Q: What does HSE06 ΔSCF on r2SCAN geometries give for an O atom (neighbours Ga at 1.82 Å (which has 4 O), Ga at 2.05 Å (5 O), In at 2.19 Å (5 O); 2.48 Å from the defect) at an O vacancy holding one H (charge -1; as H on metal; the missing O was bonded to 1 In and 2 Ga; nearest metals In at 1.5 Å, Ga at 1.7 Å, Ga at 2.7 Å, Ga at 3.5 Å and In at 3.7 Å) in amorphous In-Ga oxide (In:Ga = 1:1) (remark: not checked against measurements; a learned potential made the glass; metals trap two of the electrons, and in HSE06 such forms are almost never as stable as charge +1; without the cell's charged background, about 0.2 eV higher per unit of positive charge)?
A: The O 1s binding energy relative to the average for oxygen in the defect-free film is -0.63 eV.

Task: estimate the HSE06 ΔSCF on r2SCAN+rVV10 geometries result for an O atom (bonded to C and Ti; one of 2 alike) of intact adsorbed Ti(OMe)4 on clean Si(100)-p(2×2) surface with asymmetric dimers (coverage 0.85 per nm²) (remark: not checked against measurements; less sure, as electrons probably drifted into a level that the hole pulls down).
Answer: core-level O 1s binding-energy shift (relative to O bonded to C and Ti in gaseous Ti(OMe)4) -0.18 eV